First-principles data

According to RPBE//r2SCAN+rVV10, the reaction Ge2H6(g) + H* → GeH3* + GeH4(g) (exchange with a surface group; the molecule's Ge atom gives one of its own H atoms to the leaving group, and takes the surface's) at a surface Si atom on biaxially strained H-covered Si(001)-(2×1), ε = −1.5% (2.29 nm² simulation cell) (remark: not checked against measurements) has an adsorption energy before reaction (negative if bound) of 0.40 eV, a reaction energy (from the separated reactants to the separated products) of 0.05 eV, a reaction energy (from the separated reactants to the adsorbed products, before desorption) of 0.17 eV and a desorption energy of the gaseous product of -0.12 eV.
According to HSE06-D3(BJ)//r2SCAN+rVV10, the etch step (*O)3SiBr + H2O(g) → (*O)3Si(OH) + HBr(g) (H2O replacing Br) on α-cristobalite SiO$_{2}$ cut along the (101) plane and hydroxylated to 4.9 Q³ Si–OH groups per nm² (lateral cell size: 1.63 nm²) (remark: not checked against measurements) has an adsorption energy before reaction (negative if bound) of -0.60 eV, a reaction energy (from the separated reactants to the separated products) of -0.13 eV, a reaction energy (from the separated reactants to the adsorbed products, before desorption) of -0.56 eV and a desorption energy of the gaseous product of 0.42 eV.